Calculations on AgCa2Ga [Amm2] with r2SCAN meta-GGA yield an elastic stiffness C11 of 63.7 GPa, an elastic stiffness C12 of 34.2 GPa, an elastic stiffness C13 of 34.1 GPa, an elastic stiffness C22 of 38.3 GPa, an elastic stiffness C23 of 29.6 GPa and an elastic stiffness C33 of 54.9 GPa.

With r²SCAN+U, we obtain for MnNb3O8 [Cm] an elastic stiffness C11 of 252 GPa, an elastic stiffness C12 of 136 GPa, an elastic stiffness C13 of 110 GPa, an elastic stiffness C22 of 304 GPa, an elastic stiffness C23 of 81.3 GPa and an elastic stiffness C33 of 277 GPa.

With r²SCAN+rVV10, we obtain for BaAg2SnTe3S [P1] an elastic stiffness C44 of 15.0 GPa, an elastic stiffness C55 of 14.1 GPa, an elastic stiffness C66 of 13.3 GPa, an elastic stiffness C14 of 0.9 GPa, an elastic stiffness C15 of 0.1 GPa and an elastic stiffness C16 of -11.8 GPa.

Calculations on MgS8Ti3Zr [R-3m] with r2SCAN meta-GGA yield an elastic stiffness C11 of 136 GPa, an elastic stiffness C12 of 26.5 GPa, an elastic stiffness C13 of 25.6 GPa, an elastic stiffness C33 of 67.6 GPa, an elastic stiffness C44 of 25.0 GPa and an elastic stiffness C14 of -6.6 GPa.

Calculations on BiO6VZn2 [P-1] with r2SCAN meta-GGA yield an elastic stiffness C11 of 123 GPa, an elastic stiffness C12 of 58.2 GPa, an elastic stiffness C13 of 50.1 GPa, an elastic stiffness C22 of 179 GPa, an elastic stiffness C23 of 65.2 GPa and an elastic stiffness C33 of 120 GPa.

Calculations on Pd7Sn [Fm-3m] with r2SCAN meta-GGA yield an elastic stiffness C11 of 204 GPa, an elastic stiffness C12 of 162 GPa and an elastic stiffness C44 of 70.7 GPa.

With r2SCAN meta-GGA, we obtain for SrMg2Ni [Cmcm] an elastic stiffness C44 of 19.8 GPa, an elastic stiffness C55 of 22.3 GPa and an elastic stiffness C66 of 25.7 GPa.

Calculations on SrCaPd2Al4 [Amm2] with r2SCAN meta-GGA yield an elastic stiffness C44 of 30.5 GPa, an elastic stiffness C55 of 29.4 GPa and an elastic stiffness C66 of 62.0 GPa.

With r2SCAN meta-GGA, we obtain for Ag2Au5Pd5 [C2/m] an elastic stiffness C11 of 189 GPa, an elastic stiffness C12 of 142 GPa, an elastic stiffness C13 of 135 GPa, an elastic stiffness C22 of 187 GPa, an elastic stiffness C23 of 147 GPa and an elastic stiffness C33 of 186 GPa.

With r²SCAN+U, we obtain for MnO6Sr2Ta [P21/c] an elastic stiffness C11 of 275 GPa, an elastic stiffness C12 of 87.5 GPa, an elastic stiffness C13 of 124 GPa, an elastic stiffness C22 of 295 GPa, an elastic stiffness C23 of 111 GPa and an elastic stiffness C33 of 202 GPa.

Calculations on AlGeLaO5 [C2/c] with r2SCAN meta-GGA (remark: elastically unstable) yield an elastic stiffness C11 of 224 GPa, an elastic stiffness C12 of 90.3 GPa, an elastic stiffness C13 of 78.5 GPa, an elastic stiffness C22 of 313 GPa, an elastic stiffness C23 of 108 GPa and an elastic stiffness C33 of 283 GPa.

Calculations on InO2W [C2/m] with r²SCAN+U yield an elastic stiffness C11 of 111 GPa, an elastic stiffness C12 of 40.3 GPa, an elastic stiffness C13 of 82.8 GPa, an elastic stiffness C22 of 204 GPa, an elastic stiffness C23 of 56.2 GPa and an elastic stiffness C33 of 231 GPa.